First-principles data

* isolated slab with 6 metal-atom layers built from bulk P42/nmc Hf0.5Zr0.5O2 in the (110) orientation, indexed on a 3.6 × 3.6 × 5.2 Å cell, Hf and Zr in alternate planes, at +1.5% biaxial strain, bare, held to its symmetry: r²SCAN+rVV10 (remark: not checked against measurements) in-plane stress along the cell's 5.14 Å edge (of the equally strained bulk crystal, positive if tensile) 7.26 GPa, in-plane stress perpendicular to the cell's 5.14 Å edge (of the equally strained bulk crystal, positive if tensile) 4.95 GPa, in-plane shear stress magnitude along the cell's 5.14 Å edge (of the equally strained bulk crystal) 0.00 GPa
* monoclinic HfO2 (space group P21/c), interstitial H, charge +1, no free-carrier scattering, 1e20 defects/cm³, averaged over directions: HSE06 (partly with r²SCAN force constants) + T-matrix and Boltzmann transport (remark: the same calculation in r2SCAN missed its lab check on dopants that give free carriers; the defect's scattering is probably a little low; the host's anharmonic force constants fit less well than usual) reduction of the lattice thermal conductivity at 300 K 4.4 %, added thermal resistivity at 300 K 3.6 m K/kW